First-principles data

Formula	Symmetry	Theory	net magnetic moment μ [μ_B/atom]
La6WN8	Fm-3m	r2SCAN meta-GGA	0.00